DFT results

Bi2Te3-type In2Te3 by DFT-LDA => density of states within about 0.2 eV of the Fermi level 0.290 states/eV per atom
bcc Fe (Im-3m), (110)-oriented surface, 17.7-Å-thick slab by GGA-PBEsol => density of states within about 0.2 eV of the Fermi level 1.030 states/eV per atom, spin polarisation near the Fermi level 30.65 %, largest spin moment on one atom 2.442 μB